Simulation summary

With derived from displacements and Berry phases for the dielectric response (r²SCAN+U), we obtain for W₂Gd₂O₉ [P2₁/c] a lowest polar vibration of 73 cm⁻¹.
Calculations on SnMnMg₂O₆ [R3] with derived from displacements and Berry phases for the dielectric response (r²SCAN) yield a lowest polar vibration of 189 cm⁻¹.
Calculations on CsTiVF6 [Imma] with derived from displacements and Berry phases for the dielectric response (r²SCAN+U) yield a lowest polar vibration of 25 cm⁻¹.
Calculations on wolframite WNiO₄ with derived from displacements and Berry phases for the dielectric response (r²SCAN+U) yield a lowest polar vibration of 184 cm⁻¹.
With derived from displacements and Berry phases for the dielectric response (r²SCAN+U), we obtain for NaTiF4 [Pbcn] a lowest polar vibration of 47 cm⁻¹.
With derived from displacements and Berry phases for the dielectric response (r²SCAN+U), we obtain for CrCuO₄ [Cmcm] a lowest polar vibration of 103 cm⁻¹.
With derived from displacements and Berry phases for the dielectric response (r²SCAN), we obtain for MoYO₃ [Pnma] a lowest polar vibration of 120 cm⁻¹.
Calculations on CdNpO4 [C2/m] with derived from displacements and Berry phases for the dielectric response (r²SCAN) yield a lowest polar vibration of 72 cm⁻¹.
With derived from displacements and Berry phases for the dielectric response (r²SCAN+U+rVV10), we obtain for W₃Bi₁₇O₃₄ [P1] a lowest polar vibration of 33 cm⁻¹.
With derived from displacements and Berry phases for the dielectric response (r²SCAN), we obtain for RuLaCa₂O₆ [Pc] a lowest polar vibration of 95 cm⁻¹.
With derived from displacements and Berry phases for the dielectric response (r²SCAN), we obtain for IrSrO₄ [C2/c] a lowest polar vibration of 82 cm⁻¹.
With derived from displacements and Berry phases for the dielectric response (r²SCAN+U), we obtain for Fe₃Li₅As₂O₁₀ [P1] a lowest polar vibration of 102 cm⁻¹.
With derived from displacements and Berry phases for the dielectric response (r²SCAN), we obtain for IrBa₃O₆ [C2/m] a lowest polar vibration of 92 cm⁻¹.
With derived from displacements and Berry phases for the dielectric response (r²SCAN+U), we obtain for CuHgMn2O6 [P-1] a lowest polar vibration of 88 cm⁻¹.